{"compound": "InPd5Ge", "space_group": "P4/mmm", "method": "r2SCAN", "remark": "metallic, and in good metals electrons carry most of the heat", "electronic thermal conductivity by Wiedemann Franz at 300 K [W/(m K)]": 99, "bulk over shear modulus": 2.88, "longitudinal sound speed [km/s]": 4.70, "transverse sound speed [km/s]": 2.29, "mean sound speed [km/s]": 2.57, "Debye temperature [K]": 303, "minimum lattice thermal conductivity [W/(m K)]": 0.81}
{"compound": "Ni8Pt2Si", "space_group": "C2/m", "method": "r2SCAN", "formation energy [eV/atom]": -0.18}
{"compound": "AlZnZr", "space_group": "P63/mmc", "method": "r2SCAN", "quadrupole coupling size (Zn) [MHz]": 8.69, "highest NQR line (Zn) [MHz]": 2.61, "field gradient Vzz (Al) [×10²¹ V/m²]": 2.12, "field gradient's asymmetry (Al)": 0.00, "quadrupole coupling size (Al) [MHz]": 7.51, "highest NQR line (Al) [MHz]": 2.25}
{"compound": "ZnRu3Y4", "space_group": "P4/mmm", "method": "r2SCAN", "reflectance (450 nm) [%]": 42, "reflectance (550 nm) [%]": 52, "reflectance (633 nm) [%]": 54, "reflectance (650 nm) [%]": 54}
{"compound": "Mo2V4O13", "space_group": "P1", "method": "r²SCAN+U", "electron mass (at 41° from the normal to the ac plane) [m_e]": 2.4, "electron mass (at 14° from the normal to the ab plane) [m_e]": 13, "electron mass (at 41° from a) [m_e]": 18}
{"compound": "Sc3O2F5", "space_group": "Pnma", "method": "r²SCAN shifted to the HSE06 gap", "refractive index at 589 nm (along a)": 1.82, "refractive index at 589 nm (along b)": 1.77, "refractive index at 589 nm (along c)": 1.76}
{"compound": "Ga6InMg2", "space_group": "Immm", "method": "r2SCAN", "states at the Fermi level per eV per atom of its element (In 5s)": 0.17, "states at the Fermi level per eV per atom of its element (In 5p)": 0.25, "states at the Fermi level per eV per atom of its element (Ga 4s)": 0.056, "states at the Fermi level per eV per atom of its element (Ga 4p)": 0.30}
{"compound": "IrRb3Cs2O6", "space_group": "C2/m", "method": "r2SCAN", "mean Bader charge (Cs) [e]": 0.84, "mean Bader charge (Rb) [e]": 0.84, "mean Bader charge (Ir) [e]": 2.37, "mean Bader charge (O) [e]": -1.09}